Calculated properties

HfZr2Pt (P4/mmm, #123) by r²SCAN -> quadrupole coupling size (Zr) 7.87 MHz, highest NQR line (Zr) 2.36 MHz
Ba2ZnBi2 (Ibam) by r2SCAN+rVV10 -> quadrupole coupling size (Zn) 1.93 MHz, highest NQR line (Zn) 0.572 MHz, field gradient Vzz (Bi) -35.7 ×10²¹ V/m², field gradient's asymmetry (Bi) 0.19, quadrupole coupling size (Bi) 364 MHz, highest NQR line (Bi) 60.5 MHz
LiTl2RuCl6 (P-3m1, #164) by r2SCAN+rVV10 -> quadrupole coupling size (Cl) 26.6 MHz, highest NQR line (Cl) 13.4 MHz
ScAu2In (P4/mmm, #123) by r²SCAN -> quadrupole coupling size (In) 259 MHz, highest NQR line (In) 43.2 MHz
Sc6Mg2Co (Amm2, #38) by r²SCAN -> quadrupole coupling size (Co) 58.8 MHz, highest NQR line (Co) 12.5 MHz
Rb2CuHCl6 (I4/mmm, #139) by r2SCAN+rVV10 -> quadrupole coupling size (Cu) 73.9 MHz, highest NQR line (Cu) 36.9 MHz, field gradient Vzz (H) 0.52 ×10²¹ V/m², field gradient's asymmetry (H) 0.00, quadrupole coupling size (H) 0.036 MHz, highest NQR line (H) 0.027 MHz
pachnolite (NaCaAlF6·H2O) by r²SCAN -> quadrupole coupling size (Al) 1.45 MHz, highest NQR line (Al) 0.398 MHz, field gradient Vzz (O) -13.2 ×10²¹ V/m², field gradient's asymmetry (O) 0.84, quadrupole coupling size (O) 8.19 MHz, highest NQR line (O) 2.22 MHz
La2Mg (I4/mmm, #139) by r²SCAN -> quadrupole coupling size (Mg) 1.16 MHz, highest NQR line (Mg) 0.348 MHz
LaMg2Pd2Sn2 (R-3m, #166) by r²SCAN -> quadrupole coupling size (Mg) 3.83 MHz, highest NQR line (Mg) 1.15 MHz, field gradient Vzz (Pd) 1.63 ×10²¹ V/m², field gradient's asymmetry (Pd) 0.00, quadrupole coupling size (Pd) 26.1 MHz, highest NQR line (Pd) 7.83 MHz
Sc2Pd3Au3 (R32, #155) by r²SCAN -> quadrupole coupling size (Pd) 146 MHz, highest NQR line (Pd) 43.8 MHz
LaMgPt2Zn2 (P-3m1, #164) by r²SCAN -> quadrupole coupling size (Mg) 3.65 MHz, highest NQR line (Mg) 1.10 MHz, field gradient Vzz (Zn) 6.81 ×10²¹ V/m², field gradient's asymmetry (Zn) 0.00, quadrupole coupling size (Zn) 20.1 MHz, highest NQR line (Zn) 6.03 MHz
Cs3Sr2I2Cl5 (I4/mmm, #139) by r2SCAN+rVV10 -> quadrupole coupling size (I) 51.4 MHz, highest NQR line (I) 15.4 MHz
SrPdBr4 (I-4m2) by r2SCAN+rVV10 -> quadrupole coupling size (Br) 270 MHz, highest NQR line (Br) 144 MHz
NbVMoO6 (C2/c, #15) by r2SCAN+U -> quadrupole coupling size (V) 8.08 MHz, highest NQR line (V) 1.60 MHz, field gradient Vzz (Mo) -10.2 ×10²¹ V/m², field gradient's asymmetry (Mo) 0.80, quadrupole coupling size (Mo) 5.42 MHz, highest NQR line (Mo) 1.48 MHz
HfPd7Ge2 (I4/mmm) by r²SCAN -> quadrupole coupling size (Ge) 3.14 MHz, highest NQR line (Ge) 0.523 MHz
KCaF3 (Pnma, #62) by r²SCAN -> quadrupole coupling size (Ca) 0.384 MHz, highest NQR line (Ca) 0.079 MHz
RbBeUS4 (P2_1/m, #11) by r²SCAN -> quadrupole coupling size (Be) 0.110 MHz, highest NQR line (Be) 0.057 MHz
K2MoBr4Cl2 (C2/m, #12) by r2SCAN+U+rVV10 -> quadrupole coupling size (Mo) 6.94 MHz, highest NQR line (Mo) 1.98 MHz, field gradient Vzz (Br) 24.9 ×10²¹ V/m², field gradient's asymmetry (Br) 0.09, quadrupole coupling size (Br) 186 MHz, highest NQR line (Br) 93.2 MHz
KCu3O2(AsO4)2 (C2/m, #12) by r²SCAN -> quadrupole coupling size (As) 61.8 MHz, highest NQR line (As) 34.5 MHz
ScZrPd2 (Cmcm) by r²SCAN -> quadrupole coupling size (Zr) 5.60 MHz, highest NQR line (Zr) 1.58 MHz
ScNb (P2_1/m, #11) by r²SCAN -> quadrupole coupling size (Nb) 28.6 MHz, highest NQR line (Nb) 4.76 MHz
RbBaTaO4 (P2_1/m, #11) by r2SCAN+rVV10 -> quadrupole coupling size (Ba) 50.8 MHz, highest NQR line (Ba) 26.7 MHz, field gradient Vzz (Ta) -16.8 ×10²¹ V/m², field gradient's asymmetry (Ta) 0.44, quadrupole coupling size (Ta) 1290 MHz, highest NQR line (Ta) 271 MHz
NaYb2TaO6 (Pmn21) by r²SCAN -> quadrupole coupling size (Ta) 1614 MHz, highest NQR line (Ta) 344 MHz
CaLaMnRuO6 (Pc) by r2SCAN+U -> quadrupole coupling size (La) 55.1 MHz, highest NQR line (La) 11.7 MHz, field gradient Vzz (Mn) -0.70 ×10²¹ V/m², field gradient's asymmetry (Mn) 0.14, quadrupole coupling size (Mn) 5.58 MHz, highest NQR line (Mn) 1.67 MHz